Crystal; Case; Method; Result
gaseous La(OH); name: hydroxolanthanum; ωB97X-D3(BJ); lanthanum–oxygen distance 2.095 angstrom
gaseous La(OH)3; name: trihydroxolanthanum; ωB97X-D3(BJ); "centre-to-ligand La–O distance 2.194 angstrom; narrowest O–La–O angle 118 °; maximum O-La-O angle 119 °"